Q: What does PBEsol give for the neutral point defect V(Cu) in Cl₄CuLi₃ (R3m) (32 atoms/cell) (remark: doubtful: the moment doesn't fit the electron count, so bands are partly filled on this k-mesh)?
A: The total spin moment ms of the cell is 0.778 μ_B and the maximum local spin moment is 0.187 μ_B.

Task: estimate the r²SCAN result for the point defect Ba(Cs) (site 1 of 2) in Cs₃F₆Rh (R-3) (on 1 of 9 sublattice sites).
Answer: total spin moment ms of the cell 1 μ_B and maximum local spin moment 0.436 μ_B

Q: What does rVV10 give for the point defect Al(Tl) in CuHO₅SeTl (P2₁/m) (on 1 of 4 sublattice sites) (remark: not the ground state)?
A: The total spin moment ms of the cell is 2 μ_B and the maximum local spin moment is 0.517 μ_B.

Q: What does PBEsol give for the point defect Rb(Fr) in AgBr₆Fr₂Mo (Fm-3m) (on 1 of 8 sublattice sites)?
A: The total spin moment ms of the cell is 12 μ_B and the maximum local spin moment is 2.398 μ_B.

Q: What does r2SCAN+rVV10 give for the point defect Si(N) (site 3 of 7) in N₇Sc₄Y₃ (Imm2) (on 1 of 14 sublattice sites) (remark: doubtful)?
A: The total spin moment ms of the cell is 0.280 μ_B and the maximum local spin moment is 0.066 μ_B.

Task: estimate the r2SCAN+rVV10 result for the neutral point defect v(V) in Ag₂KO₄V (I-42m) (32 atoms/cell) (remark: doubtful: the moment doesn't fit the electron count, so bands are partly filled on this k-mesh).
Answer: total spin moment ms of the cell 3.889 μ_B and maximum local spin moment 0.696 μ_B

Task: estimate the r2SCAN+rVV10 result for the neutral point defect V(Cl) (site 6 of 8) in Cl₁₇PW₆ (Imm2) (24 atoms/cell).
Answer: total spin moment ms of the cell 1 μ_B and maximum local spin moment 0.666 μ_B

Task: estimate the rMS-RPBEl result for the point defect Rh(Cu) in wurtzite-stannite Cu₂MgS₄Si (on 1 of 8 sublattice sites).
Answer: total spin moment ms of the cell 2 μ_B and maximum local spin moment 1.222 μ_B

Task: estimate the vdW-DF-cx result for the point defect Te(I) (3-fold site) in Cs₂I₅Li₃ (C2/m) (6.67% Te substitution).
Answer: total spin moment ms of the cell 1 μ_B and maximum local spin moment 0.783 μ_B

Task: estimate the BLYP result for the point defect Mn(Li) (6-fold site) in ClLi₄N (C2/m) (biaxially strained by -1.5% in the ordered crystal's own (10-10) plane, 1 out of 16).
Answer: total spin moment ms of the cell 3.941 μ_B and maximum local spin moment 3.318 μ_B

Task: estimate the r2SCAN+rVV10 result for Sb substituting for Sn in Ag2FeSnSe4 (Pmn21) (1 in 4) (remark: doubtful: the moment doesn't fit the electron count, so bands are partly filled on this k-mesh).
Answer: total spin moment ms of the cell 0.853 μ_B and maximum local spin moment 3.455 μ_B

Q: What does BEEF-vdW give for a vanadium-for-copper substitution in stannite-type copper zinc tin sulphide (on 1 of 8 sublattice sites) (remark: doubtful: the moment doesn't fit the electron count, so bands are partly filled on this k-mesh)?
A: The total spin moment ms of the cell is 2.933 μ_B and the maximum local spin moment is 2.296 μ_B.

Q: What does PBEsol+SOC give for the point defect Ce(La) (4-fold site) in La₃NbO₇ (Cmcm) (on 1 of 12 sublattice sites) (remark: doubtful: the moment doesn't fit the electron count, so bands are partly filled on this k-mesh)?
A: The total spin moment ms of the cell is 0.734 μ_B, the maximum local spin moment is 0.679 μ_B and the maximum absolute m_orb over all atomic sites is 0.511 μ_B.

Q: What does r²SCAN give for the neutral point defect V(Hg) (site 4 of 4) in Hg₄MgS₈Zn₃ (P3m1) (48 atoms/cell) (remark: doubtful: the moment doesn't fit the electron count, so bands are partly filled on this k-mesh)?
A: The total spin moment ms of the cell is 0.526 μ_B and the maximum local spin moment is 0.174 μ_B.

Q: What does PBEsol give for a neutral In vacancy (site 1 of 2) in In2GaAl4P7 (Cm) (28-atom cell) (remark: doubtful)?
A: The total spin moment ms of the cell is 1.034 μ_B.

Q: What does PBEsol give for the neutral point defect Tlᵢ in F₃MgTl fluoroperovskite (40 atoms/cell) (remark: doubtful)?
A: The total spin moment ms of the cell is 0.481 μ_B and the maximum local spin moment is 0.079 μ_B.

Task: estimate the rVV10 result for the point defect Fe(Mo) (next to 6 Te) in Mo₃NbSe₄Te₄ (P3m1) (8.33% Fe substitution) (remark: doubtful: the cells may differ in a second way, such as a distortion that only some of them made, so their differences needn't come from the stated change).
Answer: total spin moment ms of the cell 1.262 μ_B

Task: estimate the WC result for the point defect Se(Ni) in 2H-barium nickel trioxide (P6₃/mmc) (on 1 of 6 sublattice sites).
Answer: total spin moment ms of the cell 2 μ_B and maximum local spin moment 0.671 μ_B

Q: What does EV93 give for the point defect Si(N) (next to 2 Ga and 2 In) in AlGa₂In₂N₅ (Cm) (on 1 of 25 sublattice sites)?
A: The total spin moment ms of the cell is 1 μ_B and the maximum local spin moment is 0.175 μ_B.

Task: estimate the BEEF-vdW result for the neutral point defect V(K) (8-fold site) in K₂P₃ (Fddd) (40 atoms/cell).
Answer: total spin moment ms of the cell 0.988 μ_B and maximum local spin moment 0.055 μ_B

Q: What does PBEsol give for In substituting for V in ScVO4 (C2/c) (1 in 4)?
A: The total spin moment ms of the cell is 2 μ_B and the maximum local spin moment is 0.525 μ_B.

Q: What does r2SCAN+rVV10 give for the point defect In(Ge) (site 3 of 3) in gamma-lead tetragermanate (on 1 of 8 sublattice sites)?
A: The total spin moment ms of the cell is 1 μ_B and the maximum local spin moment is 0.145 μ_B.

Task: estimate the PBEsol result for the point defect Re(Mn) in Heusler Cu₂InMn (on 1 of 8 sublattice sites) (remark: doubtful).
Answer: total spin moment ms of the cell 27.22 μ_B

Task: estimate the r²SCAN result for Sb substituting for Te (site 3 of 5) in W4Se3Te5 (P3m1) (1 in 15) (remark: doubtful).
Answer: total spin moment ms of the cell 0.495 μ_B and maximum local spin moment 0.095 μ_B

Task: estimate the LDA result for the point defect Sb(Te) (site 3 of 6) in BeCd₃Mg₂Te₆ (P3m1) (16.7% Sb substitution) (remark: doubtful).
Answer: total spin moment ms of the cell 0.118 μ_B and maximum local spin moment 0.041 μ_B

Q: What does EV93 give for the neutral point defect Inᵢ in InMo₃S₃ (P6₃/m) (28 atoms/cell) (remark: doubtful)?
A: The total spin moment ms of the cell is 0.005 μ_B and the maximum local spin moment is 0.000 μ_B.

Task: estimate the r²SCAN result for V substituting for Ge (6-fold site) in titanite-type CaGe2O5 (C2/c) (1 in 8).
Answer: total spin moment ms of the cell 1 μ_B and maximum local spin moment 0.845 μ_B

Task: estimate the BEEF-vdW result for the point defect Ge(Al) (site 2 of 3) in Al₃In₃N₅P (Cm) (on 1 of 9 sublattice sites) (remark: doubtful).
Answer: total spin moment ms of the cell 0.333 μ_B and maximum local spin moment 0.093 μ_B

Q: What does LDA give for a neutral Ga-on-P antisite (site 4 of 4) in Ga7AlP4As4 (R3m) (48-atom cell) (remark: doubtful: the moment doesn't fit the electron count, so bands are partly filled on this k-mesh)?
A: The total spin moment ms of the cell is 0.869 μ_B and the maximum local spin moment is 0.091 μ_B.

Task: estimate the r2SCAN+D3(BJ)-ATM result for Pt substituting for V in scheelite-type LuVO4 (I41/a) (1 in 4).
Answer: total spin moment ms of the cell 1 μ_B and maximum local spin moment 0.346 μ_B

Task: estimate the r²SCAN result for Zn substituting for Al (site 2 of 2) in MgAl4O7 (C2/c) (1 in 16).
Answer: total spin moment ms of the cell 1 μ_B and maximum local spin moment 0.287 μ_B

Task: estimate the BEEF-vdW result for Mn substituting for Ta in M-type LuTaO4 (C2/c) (1 in 4).
Answer: total spin moment ms of the cell 1.999 μ_B and maximum local spin moment 1.671 μ_B